Calculated properties

At the PBEsol level, a neutral Nb-on-Al antisite (next to 8 Al, 3 Nb and 1 Ta) in TaNbAl6 in C2/m (24-atom cell) shows a mean outward relaxation of the nearest neighbours around the defect of -0.005 Å and a maximum atomic displacement in the host lattice of 0.052 Å. At the r2SCAN level, the neutral selenium vacancy (V_Se) in Cd2HgSeTe2 in P3m1, no. 156 (calculated in a cell of 24 atoms) shows a mean outward relaxation of the nearest neighbours around the defect of -0.048 Å and a maximum atomic displacement in the host lattice of 0.790 Å. According to PBEsol, a neutral Sr vacancy in Sr2HfTiO6 in I4/m (30-atom cell) has a mean outward relaxation of the nearest neighbours around the defect of 0.063 Å and a maximum atomic displacement in the host lattice of 0.331 Å. According to PBE, a neutral Ba vacancy in Ba2CuO2Se in P4/mmm (24-atom cell) has a mean outward relaxation of the nearest neighbours around the defect of 0.145 Å and a maximum atomic displacement in the host lattice of 0.238 Å. At the PBE level, the neutral germanium vacancy (V_Ge) in α-GeTe (calculated in a cell of 32 atoms) shows a mean outward relaxation of the nearest neighbours around the defect of 0.056 Å and a maximum atomic displacement in the host lattice of 0.137 Å. At the r2SCAN level, neutral antisite silicon on the ruthenium sublattice (Si_Ru) in RuNiGeSi in P21, no. 4 (calculated in a cell of 32 atoms) shows a mean outward relaxation of the nearest neighbours around the defect of 0.002 Å and a maximum atomic displacement in the host lattice of 0.317 Å. According to PBEsol, the neutral nitrogen vacancy (V_N) in ScCo6InN2 in P4/mmm, no. 123 (calculated in a cell of 40 atoms) has a mean outward relaxation of the nearest neighbours around the defect of -0.011 Å and a maximum atomic displacement in the host lattice of 0.061 Å. At the r2SCAN level, a neutral Si-on-Ti antisite (site 1 of 2) in Ti5SiN8 in I-4 (28-atom cell) shows a mean outward relaxation of the nearest neighbours around the defect of -0.154 Å and a maximum atomic displacement in the host lattice of 0.155 Å. At the PBE level, the neutral germanium vacancy (V_Ge) (site 1 of 2) in Ge2SiN4 in Cc, no. 9 (calculated in a cell of 28 atoms) shows a mean outward relaxation of the nearest neighbours around the defect of -0.006 Å and a maximum atomic displacement in the host lattice of 0.108 Å. According to r2SCAN, the neutral aluminum vacancy (V_Al) in alpha-ZnAl2S4 (calculated in a cell of 28 atoms) has a mean outward relaxation of the nearest neighbours around the defect of 0.099 Å and a maximum atomic displacement in the host lattice of 0.205 Å. At the PBE level, the neutral oxygen vacancy (V_O) (4-fold site) in InAl3O6 in R3, no. 146 (calculated in a cell of 40 atoms) shows a mean outward relaxation of the nearest neighbours around the defect of -0.050 Å and a maximum atomic displacement in the host lattice of 0.540 Å. According to PBE, neutral antisite antimony on the arsenic sublattice (Sb_As) in InAlAsSb in R3m, no. 160 (-1.2% biaxial strain in the (0001) plane of the ordered structure, 28-atom supercell) has a mean outward relaxation of the nearest neighbours around the defect of 0.138 Å and a maximum atomic displacement in the host lattice of 0.168 Å.